[r2SCAN with half a core hole] indium zinc oxide (amorphous, 1 In per 5 Zn), O atom (of a hydroxyl; neighbours Zn at 2.00 Å (which has 5 O), Zn at 2.00 Å (4 O), Zn at 2.02 Å (4 O); H at 1.022 Å; 1.02 Å from the defect) at interstitial H (charge +1; as a hydroxyl; nearest metals Zn at 2.4 Å, Zn at 2.4 Å, Zn at 2.4 Å, Zn at 2.5 Å and Zn at 2.5 Å) (remark: such values missed their lab check; a learned potential made the glass): O K-edge onset energy relative to that of the same atom in the defect-free cell = 2.10 eV, centre-of-gravity shift of the O K-edge absorption spectrum with respect to the same atom in the defect-free cell = 1.79 eV
[LAK with a full core hole on r2SCAN geometries] low-density a-InGaZnO4 (ρ = 4.75 g/cm³), O atom (of a hydroxyl; neighbours Ga at 1.87 Å (which has 4 O), In at 2.21 Å (6 O); H at 0.964 Å; 0.96 Å from the defect) at interstitial H (charge +1; as a hydroxyl; nearest metals Ga at 2.4 Å, In at 2.7 Å, Ga at 3.3 Å, Zn at 3.5 Å and Ga at 3.7 Å) (remark: such values missed their lab check; a learned potential made the glass): O K-edge onset energy relative to that of the same atom in the defect-free cell = 1.62 eV, centre-of-gravity shift of the O K-edge absorption spectrum with respect to the same atom in the defect-free cell = 0.89 eV
[r2SCAN with half a core hole] amorphous In-Ga-Zn-O (In:Ga:Zn = 4:1:1), O atom (neighbours Ga at 1.83 Å (which has 4 O), Zn at 1.95 Å (4 O), In at 2.08 Å (6 O); 1.52 Å from the defect) at an O vacancy (charge +2; the missing O was bonded to 2 In and 1 Ga; nearest metals Ga at 2.2 Å, In at 2.3 Å, In at 2.4 Å, Zn at 3.0 Å and In at 3.0 Å) (remark: such values missed their lab check; a learned potential made the glass; includes a lasting rearrangement of the glass): O K-edge onset energy relative to that of the same atom in the defect-free cell = 0.28 eV, centre-of-gravity shift of the O K-edge absorption spectrum with respect to the same atom in the defect-free cell = 0.51 eV
[LAK with a full core hole on r2SCAN geometries] amorphous In-Ga-Zn oxide (In:Ga:Zn = 3:2:1), O atom (neighbours Ga at 2.08 Å (which has 4 O), In at 2.09 Å (5 O), In at 2.14 Å (5 O), In at 2.50 Å (6 O); 2.47 Å from the defect) at an O vacancy (charge +2; the missing O was bonded to 1 In, 1 Ga and 1 Zn; nearest metals Ga at 2.2 Å, In at 2.5 Å, Zn at 2.6 Å, In at 3.1 Å and Ga at 3.5 Å) (remark: such values missed their lab check; a learned potential made the glass): O K-edge onset energy relative to that of the same atom in the defect-free cell = -0.02 eV, centre-of-gravity shift of the O K-edge absorption spectrum with respect to the same atom in the defect-free cell = -0.04 eV